Compound & Symmetry & Case & Method & Remark & Result \\
\hline
Co2Al2Si & P-3m1, #164 & Cd-for-Al substitution, 1 out of 12 & r²SCAN+rVV10 & - & ΔE_sub 1.90 eV \\
BaCaLa & P4/nmm & neutral La vacancy, 24-atom cell, from the pure elements & MS1 & doubtful: it includes the strain energy of another functional's geometry & defect formation enthalpy ΔH_f 1.22 eV \\